First-principles data

With PET-MAD-S 1.6+D3(BJ) (machine-learned potential), we obtain for W4S6TeSe in Cm an enthalpy of formation of -0.84 eV/atom.
Calculations on CoNiB2 in Amm2 with HSE06 yield an enthalpy of formation of -0.14 eV/atom.
Calculations on ReMo2S3Se2Te in Cm with LDA yield an enthalpy of formation of -0.64 eV/atom.
With RPA@r2SCAN, we obtain for tetragonal Al4CO4 in I-4 an enthalpy of formation of -2.52 eV/atom. When Al4CO4 (phase not stated) is measured, the formation enthalpy is -557.8 kcal/mol (298 K, critically assessed value).